PBEsol on HSE06 geometries gives Mg_i in silicon-I (charge +1, spin 1/2, about Td symmetry, nucleus: Si with 4 Si at 2.35 to 2.36 Å, 7.09 Å from the atom with the most spin, mean of 12 alike) (remark: probably depends on the cell's size; sensitive to the k-mesh; the isotropic part lacks core polarization) a ²⁹Si isotropic hf coupling (A_xx + A_yy + A_zz)/3 of -2.15 MHz and a ²⁹Si dipolar hyperfine coupling T (A∥ = a_iso + 2T) of -0.24 MHz. r2SCAN on HSE06 geometries predicts that Si on N's site next to Si on N's site in β-Si3N4 (P63/m) (charge +1, spin 1/2, on the N site with 3 Si at a mean 1.73 Å and the N site with 3 Si at a mean 1.73 Å, about C3 symmetry, nucleus: Si with 4 Si at 2.20 to 2.43 Å, part of the defect, 2.43 Å from the atom with the most spin) (remark: this charge is never the stable one; the isotropic part lacks core polarization) has a ²⁹Si isotropic hf coupling (A_xx + A_yy + A_zz)/3 of -76.5 MHz and a ²⁹Si dipolar hyperfine coupling T (A∥ = a_iso + 2T) of -40.3 MHz.